Calculated properties

LDA gives the (10-11) surface plane of ZnCu<sub>6</sub> (R-3, #148) (4.2 Å thin film) a density of electronic states g(E) within roughly 0.2 eV on either side of the Fermi level of 0.323 states/eV per atom.

HISS gives a niobium dopant on a molybdenum site (Nb<sub>Mo</sub>) (site 1 of 3) in Mo<sub>7</sub>W (R-3m, #166) (on 1 of 28 sublattice sites) a density of electronic states g(E) within roughly 0.4 eV on either side of the Fermi level of 0.378 states/eV per atom.

PBEsol predicts that InSn11O6F6Br6 (P1) has a max. atomic spin moment m<sub>s</sub> of 0.218 μ_B.

PBEsol gives Ta<sub>2</sub>Zr<sub>4</sub>Si<sub>3</sub>C<sub>2</sub> (C2, #5) a bulk modulus B of 130 GPa.

TPSS predicts that the (0 1 0) surface plane of Al<sub>3</sub>PAs<sub>2</sub> (Imm2, #44) (6.0 Å thin film) has an electron affinity (EA) of 5.08 eV.

LDA gives Y<sub>6</sub>P<sub>5</sub>As (C2/m, #12) a density of electronic states g(E) within roughly 0.4 eV on either side of the Fermi level of 0.127 states/eV per atom.

vdW-DF3-opt1 predicts that Au substituting for Pd in Ca2PtPdSn4 (Amm2) (1 in 4) (remark: doubtful: it includes the strain energy of another functional's geometry) has a substitution energy E<sub>sub</sub> of 0.68 eV.

HSE06 gives the (1 0 0) surface plane of VCdO<sub>3</sub> (Pnma, #62) (21.4 Å thin film) an electron affinity (EA) of 2.65 eV.

HSE06 predicts that a titanium dopant on a strontium site (Ti<sub>Sr</sub>) (10-fold site) in palmierite-type V<sub>2</sub>Sr<sub>3</sub>O<sub>8</sub> (on 1 of 6 sublattice sites) has a substitution energy E<sub>sub</sub> of 3.27 eV.

HSE06 predicts that a tin dopant on an arsenic site (Sn<sub>As</sub>) in NaRb<sub>2</sub>As (P6<sub>3</sub>/mmc, #194) (on 1 of 8 sublattice sites) (remark: doubtful: it includes the strain energy of another functional's geometry) has a substitution energy E<sub>sub</sub> of 1.66 eV.

r2SCAN gives Rb<sub>4</sub>K<sub>8</sub>SbAsBi<sub>2</sub> (Imm2, #44) an excess enthalpy over a mechanical mixture of P-6m2 Rb<sub>2</sub>K<sub>4</sub>SbBi and P-6m2 Rb<sub>2</sub>K<sub>4</sub>AsBi of -0.328 meV atom⁻¹.

LAK predicts that Cd<sub>2</sub>Sc<sub>2</sub>AlMg<sub>3</sub> (Immm, #71) (remark: doubtful: it includes the strain energy of another functional's geometry) has a formation energy per atom of -0.17 eV per atom.

GAM predicts that Ca8MgZn5 (Amm2) has a density of electronic states g(E) within roughly 0.4 eV on either side of the Fermi level of 0.697 states/eV per atom.

PBEsol predicts that the (11-20) surface of Ga2Al2NP3 (R3m) (5.5 Å film) has a calculated minimum vertical band gap of 0.657 eV.

r2SCAN+D3(BJ)-ATM gives La<sub>6</sub>CN<sub>2</sub>O<sub>3</sub> (C2/m, #12) a formation energy per atom of -2.19 eV per atom.

HSE06 gives neutral antisite ruthenium on the antimony sublattice (Ru<sub>Sb</sub>) in CoRuMg<sub>2</sub>Sb<sub>2</sub> (C2/c, #15) (simulation box of 24 atoms) a density of electronic states g(E) within roughly 0.4 eV on either side of the Fermi level of 0.303 states/eV per atom and a spin polarization ratio near the Fermi energy of 20.28 %.

r2SCAN+rVV10 predicts that the (11-20) surface plane of AlAg<sub>3</sub> (R-3m, #166) (7.2 Å thin film) (remark: doubtful: it includes the strain energy of another functional's geometry) has a surface energy σ of 1.25 J m⁻².

HISS gives the (1 0 0) surface plane of RhNb<sub>4</sub>Ti<sub>4</sub> (I4/mmm, #139) (9.6 Å thin film) a calculated energy band gap of 0.00 eV.

MACE-MPA-0 (machine-learned potential) gives Er substituting for Sc in wolframite-type ScNbO4 (P2/c) (1 in 4) a substitution energy E<sub>sub</sub> of -0.43 eV.

r2SCAN predicts that a (100)-oriented film of Al<sub>2</sub>Mo<sub>2</sub>Ti (ca. 10 Å thick, in the ordered crystal's own setting, outermost Al sites occupied by Ge) has a density of electronic states g(E) within roughly 0.2 eV on either side of the Fermi level of 0.671 states/eV per atom.

r2SCAN+D3(BJ)-ATM gives the (11-20) surface of RbLiPdF6 (P312) (10.5 Å film) an electron affinity (EA) of 7.41 eV.

rev-vdW-DF2 gives PtMnSe<sub>4</sub> (P2/m, #10) an atomic volume of 20.5 A^3/atom.

HSE06 gives Bi<sub>4</sub>Sn<sub>2</sub>In<sub>5</sub> (P2/m, #10) a density of electronic states g(E) within roughly 0.4 eV on either side of the Fermi level of 0.435 states/eV per atom.

r2SCAN predicts that a neutral arsenic vacancy defect (Vac<sub>As</sub>) (site 2 of 3) in Al<sub>4</sub>Ga<sub>3</sub>As<sub>7</sub> (R3, #146) (simulation box of 28 atoms) has a mean outward relaxation of the nearest neighbours around the defect of -0.184 angstrom and a displacement d<sub>max</sub> of the most displaced host atom of 0.550 angstrom.